{"compound": "Ru(0001), with a full layer of H in fcc hollows", "system": "F atom (bonded to 3 Ru of the surface; accepting an H bond from F) of reacted F2 (split into HF (with H from the slab, with no bond to the surface) and F (on Ru)), coverage 0.99 per nm²", "method": "RPBE ΔSCF on r²SCAN+rVV10 geometries", "remark": "its lab check passed, but had no case like this; other products may be lower", "core-level F 1s binding energy (from the Fermi level, calibrated to one measured line) [eV]": 683.15}
{"compound": "amorphous SiO2 with 4.1 OH per nm²", "system": "F atom (in F5W; bonded to W; one of 5 alike) of reacted WF6 (split into F5W (on O) and F (on Si)), coverage 0.69 per nm²", "method": "r²SCAN ΔSCF on r²SCAN+rVV10 geometries", "remark": "its lab check passed, but had no case like this; one small patch, and a learned potential made the glass; the surface is metastable, as it has a lower form; other products may be lower; less sure, as electrons probably drifted into a level that the hole pulls down", "core-level F 1s binding energy (from the vacuum level of the adsorbate-free surface, calibrated to one measured line) [eV]": 692.14}